Computed values

Formula & Symmetry & System & Method & Remark & Surface formation energy [J/m^2] \\
\hline
BaZnOS & P3m1 & (11-20) surface, 6.0 Å film & GGA-PBEsol & - & 0.51 \\
Ga4 Rh1 & P4̄2₁c, no. 114 & (001) face, 9.7-Å-thick slab & PET-OMat-S (machine-learned potential) & - & 0.90 \\
Ag1 Pd1 Sc1 & Cmcm, no. 63 & (001) face, 10.7-Å-thick slab & HSE & doubtful: it includes the strain energy of another functional's geometry & 1.35 \\
As2 S6 Sn3 & P3̄, no. 147 & (101̄1) face, 8.8-Å-thick slab & HSE & - & 0.02 \\
Mn2 Ni9 Pt1 & P3̄m1, no. 164 & (0001) face, 6.1-Å-thick slab & SevenNet-0 (machine-learned potential) & - & 1.52 \\
As4 Ba3 In2 & C2/m, no. 12 & (110) face, 12.5-Å-thick slab & HSE & - & 0.43 \\
Al1 Pt1 Sc1 & Pnma, no. 62 & (001) face, 15.0-Å-thick slab & optPBE-vdW & doubtful: it includes the strain energy of another functional's geometry & 1.67 \\
Sb4 Se1 Te5 & Imm2, no. 44 & (100) face, 8.7-Å-thick slab & SG4 & doubtful: it includes the strain energy of another functional's geometry & 0.23 \\
Ni3 Sn4 & R3̄m, no. 166 & (101̄1) face, 10.5-Å-thick slab & GGA-PBEsol & - & 1.09 \\
Cu2 Ga1 Ni3 & P3̄m1, no. 164 & (101̄0) face, 10.3-Å-thick slab & PET-OMat-S (machine-learned potential) & - & 1.88 \\
As1 Ba3 & R3̄m, no. 166 & (112̄0) face, 6.9-Å-thick slab & MS-PBEl & doubtful: it includes the strain energy of another functional's geometry & 0.38 \\
Ge3 S2 Se2 Sn1 & R3m, no. 160 & (112̄0) face, 3.9-Å-thick slab & DFT-LDA & - & 0.34 \\
Cu1 K1 S1 & Pnma, no. 62 & (001) face, 12.4-Å-thick slab & GGA-PBEsol & - & 0.36 \\
Ir1 La1 Sn3 & I4mm, no. 107 & (100) face, 11.9-Å-thick slab & optPBE-vdW & doubtful: it includes the strain energy of another functional's geometry & 0.76 \\
Ni1 Pt2 Zn1 & I4/mmm, no. 139 & (100) face, 3.9-Å-thick slab & AM05 & doubtful: it includes the strain energy of another functional's geometry & 2.33 \\
B1 W3 & Cmcm, no. 63 & (010) face, 13.8-Å-thick slab & OFR2 & doubtful: it includes the strain energy of another functional's geometry & 3.31 \\
elpasolite cesium sodium iron chloride & - & (110) face, 7.3-Å-thick slab & HSE & - & 0.19 \\
SrIr2CuGa4 & R-3m & (11-20) surface, 6.3 Å film & r²SCAN & - & 1.06 \\
WMo3 & Fm-3m & (110) surface, 4.4 Å film & r2SCAN+SOC & doubtful: it includes the strain energy of another functional's geometry & 3.02 \\
Ni5 Sc4 Zr1 & P4/mmm, no. 123 & (110) face, 6.6-Å-thick slab & HSE & doubtful: it includes the strain energy of another functional's geometry & 1.37 \\
Cu2 Ir1 & P3̄m1, no. 164 & (0001) face, 6.3-Å-thick slab & r²SCAN & - & 1.94 \\
Ga1 Ir2 Zn1 & P4/mmm, no. 123 & (110) face, 10.6-Å-thick slab & TM & doubtful: it includes the strain energy of another functional's geometry & 2.35 \\
Au2 Ca5 & C2/c, no. 15 & (001) face, 7.6-Å-thick slab & r²SCAN & - & 0.66 \\
Ga2 In1 P1 Sb2 & Cm, no. 8 & (010) face, 6.4-Å-thick slab & DFT-LDA & doubtful: it includes the strain energy of another functional's geometry & 0.68 \\
Mg2PdAl & P63/mmc & (0001) surface, 12.9 Å film & rev-vdW-DF2 & doubtful: it includes the strain energy of another functional's geometry & 0.92 \\
Hf2 N4 Nb1 Zr1 & R3̄m, no. 166 & (112̄0) face, 7.9-Å-thick slab & DFT-LDA & doubtful: it includes the strain energy of another functional's geometry & 3.23 \\
Ga2SSeTe & Cc & (010) surface, 10.3 Å film & MACE-MPA-0+D3(BJ) (machine-learned potential) & - & 0.69 \\
In3Al2PSb4 & R3m & (11-20) surface, 4.4 Å film & GGA-PBEsol & - & 0.43 \\
Au1 Ba2 Mg1 & R3m, no. 160 & (112̄0) face, 19.0-Å-thick slab & r²SCAN & - & 0.45 \\
Mo1 V6 & C2/m, no. 12 & (100) face, 8.9-Å-thick slab & PET-MAD-S 1.6 (machine-learned potential) & - & 3.12 \\
Ti2Ga3 & P4/m & (110) surface, 13.2 Å film & GGA-PBEsol & - & 2.19 \\
Ag1 Ge1 In1 O4 & I4̄, no. 82 & (100) face, 10.8-Å-thick slab & r²SCAN & - & 0.84 \\